DFT results

We ran HSE on a neutral Nb vacancy in ZrTi4NbN6 (P3m1) (48-atom cell) and found that its mean density of states in a window of roughly ±0.4 eV centred on EF is 0.307 states/eV per atom.
When W at the Fe position (W_Fe) (15-fold site) in xifengite (Fe5Si3) (on 1 of 20 sublattice sites) is calculated with r²SCAN, the mean density of states in a window of roughly ±0.4 eV centred on EF is 0.545 states/eV per atom, the near-EF spin polarization is -45.97 %, the total magnetic moment per cell is 37.65 μB and the largest single-site spin moment (m_max) is 2.885 μB.
When Pt at the Co position (Pt_Co) in Co1 Cu1 In1 (Cmcm, orthorhombic) (on 1 of 8 sublattice sites) is calculated with HSE12s, the mean density of states in a window of roughly ±0.4 eV centred on EF is 0.261 states/eV per atom, the near-EF spin polarization is -0.57 %, the total magnetic moment per cell is 1.967 μB and the largest single-site spin moment (m_max) is 2.037 μB.
When a neutral Si-on-Ge antisite (Si_Ge) in Ge1 Ni5 Si1 (P4/mmm, tetragonal) (simulation box of 28 atoms) is calculated with BLYP, the mean density of states in a window of roughly ±0.4 eV centred on EF is 0.423 states/eV per atom.
We ran WC on Ti2AlN (P63/mmc) and found that its mean density of states in a window of roughly ±0.4 eV centred on EF is 0.446 states/eV per atom.
When Pt at the Au position (Pt_Au) in Au3 Ba1 Ga2 (P6/mmm, hexagonal) (on 1 of 18 sublattice sites) is calculated with r²SCAN, the mean density of states in a window of roughly ±0.4 eV centred on EF is 0.418 states/eV per atom.
We ran HSE on a neutral Ag vacancy in WPd2Ag (P4/mmm) (32-atom cell) and found that its mean density of states in a window of roughly ±0.4 eV centred on EF is 0.440 states/eV per atom.
When a neutral Pt vacancy defect (Vac_Pt) in Pd7 Pt2 (P-62m, hexagonal) (simulation box of 27 atoms) is calculated with r²SCAN+SOC, the mean density of states in a window of roughly ±0.4 eV centred on EF is 1.519 states/eV per atom.
When Au at the Ti position (Au_Ti) in Ti2AlC MAX phase (P6_3/mmc, hexagonal) (on 1 of 16 sublattice sites) is calculated with r²SCAN+rVV10, the mean density of states in a window of roughly ±0.4 eV centred on EF is 0.462 states/eV per atom.
When a neutral Co vacancy defect (Vac_Co) in Co1 Hf3 (Cmcm, orthorhombic) (simulation box of 24 atoms) is calculated with r²SCAN, the mean density of states in a window of roughly ±0.4 eV centred on EF is 1.139 states/eV per atom.
We ran LDA on Nb2MoSe2Te4 (P3m1) and found that its mean density of states in a window of roughly ±0.4 eV centred on EF is 0.651 states/eV per atom.
We ran OFR2 on Co6GaAl5 (Cmmm) and found that its mean density of states in a window of roughly ±0.4 eV centred on EF is 0.508 states/eV per atom.
We ran HSE on Hf1 Pt2 Se8 Sn1 (P-1, triclinic) and found that its mean density of states in a window of roughly ±0.4 eV centred on EF is 0.119 states/eV per atom.
When Sc substituting for Ca in CaIn3 (P63/mmc) (1 in 6) is calculated with rev-vdW-DF2, the mean density of states in a window of roughly ±0.4 eV centred on EF is 0.505 states/eV per atom.
We ran r²SCAN on a neutral Nb-on-As antisite (Nb_As) in As1 C1 Nb1 Ti1 (P-3m1, trigonal) (simulation box of 32 atoms) and found that its mean density of states in a window of roughly ±0.4 eV centred on EF is 0.359 states/eV per atom.
When B at the Si position (B_Si) (next to 3 Ge and 1 Si) in Ge5 Si4 Sn3 (Pm, monoclinic) (x_B = 25%) is calculated with LDA, the mean density of states in a window of roughly ±0.4 eV centred on EF is 0.179 states/eV per atom.
When Heusler DyPd2Sn is calculated with BEEF-vdW, the mean density of states in a window of roughly ±0.4 eV centred on EF is 1.557 states/eV per atom, the near-EF spin polarization is -68.40 % and the largest single-site spin moment (m_max) is 4.588 μB. In experiments on it, the ordered moment is 6.7 μB (L2_1 (Heusler), for Dy).
We ran GGA-PBEsol on Ag at the Mg position (Ag_Mg) in B1 Mg2 Pt6 (Fm-3m, cubic) (on 1 of 8 sublattice sites) and found that its mean density of states in a window of roughly ±0.4 eV centred on EF is 0.530 states/eV per atom.
When a neutral O interstitial in ZnZr (Pm-3m) (32-atom cell) is calculated with GGA-PBEsol, the mean density of states in a window of roughly ±0.4 eV centred on EF is 0.493 states/eV per atom.
When Nb2WMo4 (Fmm2) is calculated with AM05, the mean density of states in a window of roughly ±0.4 eV centred on EF is 0.582 states/eV per atom.
When Al2 C4 Ta5 W1 (P-3m1, trigonal) is calculated with N12, the mean density of states in a window of roughly ±0.4 eV centred on EF is 0.318 states/eV per atom.
When C7 Hf5 Zr2 (I4/mmm, tetragonal) is calculated with r²SCAN, the mean density of states in a window of roughly ±0.4 eV centred on EF is 0.129 states/eV per atom.
We ran r²SCAN+SOC on a neutral Si vacancy (site 2 of 3) in SrLaSi3 (Cmcm) (30-atom cell) and found that its mean density of states in a window of roughly ±0.4 eV centred on EF is 0.443 states/eV per atom.
We ran HSE on a neutral Mn-on-In antisite (Mn_In) in In2 Mn1 Zr6 (P-62m, hexagonal) (simulation box of 27 atoms) and found that its mean density of states in a window of roughly ±0.4 eV centred on EF is 0.909 states/eV per atom.
We ran HSE on Co4Cu (P-6m2) (remark: doubtful: the cell isn't fully relaxed) and found that its mean density of states in a window of roughly ±0.4 eV centred on EF is 0.361 states/eV per atom, its near-EF spin polarization is -37.63 % and its largest single-site spin moment (m_max) is 2.171 μB.
When Zr substituting for Sc (4-fold site) in Sc8CS4 (R-3m) (3.12% Zr) is calculated with HSE12s, the mean density of states in a window of roughly ±0.4 eV centred on EF is 0.446 states/eV per atom.
When a neutral Ag vacancy defect (Vac_Ag) in Ag3 Mg3 Pd2 (P-62m, hexagonal) (simulation box of 24 atoms) is calculated with r²SCAN+rVV10, the mean density of states in a window of roughly ±0.4 eV centred on EF is 0.305 states/eV per atom.
We ran vdW-DF on a neutral Zr-on-Ni antisite (Zr_Ni) (6-fold site) in B2 La1 Ni8 Zr1 (P6/mmm, hexagonal) (simulation box of 36 atoms) and found that its mean density of states in a window of roughly ±0.4 eV centred on EF is 0.583 states/eV per atom.
We ran GGA-PBEsol on As at the Si position (As_Si) (site 2 of 2) in Ge1 Pt10 Si4 (P-1, triclinic) (on 1 of 8 sublattice sites) and found that its mean density of states in a window of roughly ±0.4 eV centred on EF is 0.253 states/eV per atom.
When As1 S1 Sc3 Se1 (Imm2, orthorhombic) is calculated with HSE03, the mean density of states in a window of roughly ±0.4 eV centred on EF is 0.391 states/eV per atom and the mixing energy relative to Sc3AsSe2 and Sc3AsS2 in the Immm structure is 4.171 meV atom⁻¹.
We ran r²SCAN+SOC on Sc at the Y position (Sc_Y) in Al1 Cu1 Mg3 Y3 Zn1 (P-6, hexagonal) (on 1 of 9 sublattice sites) and found that its mean density of states in a window of roughly ±0.4 eV centred on EF is 0.679 states/eV per atom.
We ran GGA-PBEsol on Co3 Ni1 Pt4 Se16 (P1, triclinic) and found that its mean density of states in a window of roughly ±0.4 eV centred on EF is 0.378 states/eV per atom.